CrRh2Pt (P4/mmm), Co substituting for Rh (Co_Rh), substitution level 1/16; r2SCAN meta-GGA (remark: doubtful); electronic density of states near the Fermi level (within about 0.4 eV) 1.006 states/eV per atom; spin polarization P close to the Fermi level 34.80 %; net spin magnetic moment per cell 17.66 Bohr magnetons; highest spin magnetic moment among all atomic sites 2.889 Bohr magnetons
TaTi2Si3 (P2/m); HSE06 hybrid DFT; electronic density of states near the Fermi level (within about 0.4 eV) 0.415 states/eV per atom
SrAu8Ag3 (Cm); HSE06 hybrid DFT; electronic density of states near the Fermi level (within about 0.4 eV) 0.205 states/eV per atom
Ca2Rh3CuSb4 (C222), Na substituting for Ca (Na_Ca), substitution level 1/6; DFT (PBEsol); electronic density of states near the Fermi level (within about 0.4 eV) 0.550 states/eV per atom
Zr2O (P-31m), neutral O monovacancy (V_O) (site 2 of 2), supercell size: 27 atoms; DFT-LDA (remark: doubtful: the average over energy may be far from the value at the Fermi level itself, and can even change the other way); electronic density of states near the Fermi level (within about 0.4 eV) 0.569 states/eV per atom
Ca2Ir2GeSi (P4mm), neutral H interstitial (H_i), supercell size: 24 atoms; r2SCAN+SOC; electronic density of states near the Fermi level (within about 0.4 eV) 0.409 states/eV per atom
Zr3W3C5 (Cm); DFT (PBEsol); electronic density of states near the Fermi level (within about 0.4 eV) 0.366 states/eV per atom
MgPd5Ga (P4/mmm); r2SCAN+D3(BJ); electronic density of states near the Fermi level (within about 0.4 eV) 0.608 states/eV per atom
SrAu2AgZn2 (P-3m1), neutral Au-on-Ag antisite (Au_Ag), supercell size: 36 atoms; HSE06 hybrid DFT (remark: doubtful); electronic density of states near the Fermi level (within about 0.4 eV) 0.356 states/eV per atom
YbRu2Ge2 (I4/mmm), Ag substituting for Ru, 1 in 10; PBEsol+SOC; electronic density of states near the Fermi level (within about 0.4 eV) 0.534 states/eV per atom
Nb3Rh (P4/mmm); HSE06 hybrid DFT; electronic density of states near the Fermi level (within about 0.4 eV) 0.655 states/eV per atom
Ge4Bi3InTe10 (Pm); r2SCAN meta-GGA; electronic density of states near the Fermi level (within about 0.4 eV) 0.204 states/eV per atom
Sr2CaGa2Ge2 (Immm), neutral Ca vacancy, 35-atom cell; vdW-DF; electronic density of states near the Fermi level (within about 0.4 eV) 0.270 states/eV per atom
Pd2SeS3 (P21), Te substituting for Se (Te_Se), substitution level 1/4; DFT-LDA; electronic density of states near the Fermi level (within about 0.4 eV) 0.179 states/eV per atom
Ag2IrF6 (P-31m), Pb substituting for Ag (Pb_Ag), with 8.33% lead; r2SCAN meta-GGA (remark: doubtful: the cells may differ in a second way, such as a distortion that only some of them made, so their differences needn't come from the stated change); electronic density of states near the Fermi level (within about 0.4 eV) 0.236 states/eV per atom; spin polarization P close to the Fermi level -84.50 %
Sr2Zn4GaSn3 (P-4m2), Sb substituting for Sn (Sb_Sn) (4-fold site), substitution level 1/12; r2SCAN+D3(BJ)-ATM; electronic density of states near the Fermi level (within about 0.4 eV) 0.228 states/eV per atom